The (110) surface of TiNb2Mo (F-43m) (4.5 Å film) was studied in BLYP, where its electron work function equals 3.99 eV.